According to rev-vdW-DF2, the band of the O-C stretch of CH3 bonded to O (the 2nd highest in wavenumber of 3 such; one mode per cell) at the reacting site before the step O-Hf(OMe)3* + H2O → O-Hf(OH)(OMe)2* + MeOH (earlier: Hf(OMe)4 monomer binds at O-H and loses OMe as MeOH) on (101) surface of α-cristobalite SiO2 with 4.9 Q³ silanols/nm² (1.6 nm² per periodic cell) (remark: not checked against measurements) has a surface-normal component of the infrared intensity per cell of 27 km/mol.